Computed values

monoclinic WTlOI₄ (C2/m); optB86b-vdW; DOS within ~0.4 eV of EF: 0.527 states/eV per atom
tetragonal intermetallic LiZn₂GaCd (I-4m2); HSE06 hybrid DFT (remark: doubtful: it relaxed to a cell whose proportions differ from the given one's by over 8%); formation enthalpy: 0.04 eV atom⁻¹
GaSbO4 (P2/c); DFT (PBEsol); wavenumber of the lowest-lying optical phonon at the Brillouin zone centre (negative if imaginary): 156.7 1/cm; mean clamped-ion dielectric constant: 4.777; n_avg (long-wavelength limit, mean over directions): 2.186
rhombohedral Sc₂GeSe₄ (R-3m); PET-OMat-S+D3(BJ) (machine-learned potential); shear modulus (VRH average): 14.29 GPa; VRH-averaged elastic modulus E: 37.50 GPa; elastic constant C11: 79.70 GPa; elastic constant C12: 27.39 GPa; elastic constant C13: 12.55 GPa; elastic constant C33: 48.46 GPa